{"formula": "RhNiCu3Al5", "sg": "P4mm", "case": "-2% biaxial strain in the (100) plane", "xc": "HSE06", "volume [Å³ per atom]": 12.8}
{"formula": "K4CuCl5", "sg": "R3m", "xc": "MACE-MPA-0 (machine-learned potential)", "volume [Å³ per atom]": 37.8}
{"formula": "MnGaB", "sg": "Cmmm", "xc": "HSE06", "volume [Å³ per atom]": 10.7}
{"formula": "La2FeRu2Ni", "sg": "C2/m", "xc": "optPBE-vdW", "volume [Å³ per atom]": 18.3}
{"formula": "Ca2Ag2AlSn3", "sg": "Cm", "case": "at 0.5 GPa", "xc": "r2SCAN", "volume [Å³ per atom]": 23.6}
{"formula": "Zr8Mo", "sg": "I4/mmm", "xc": "HSE06", "volume [Å³ per atom]": 22.3}
{"formula": "Ca3Fe2CuO8", "sg": "Pmmm", "xc": "CHGNet 0.3.0 (machine-learned potential)", "volume [Å³ per atom]": 12.0}
{"formula": "Li2HgSiSSe3", "sg": "Cm", "xc": "r2SCAN", "volume [Å³ per atom]": 23.1}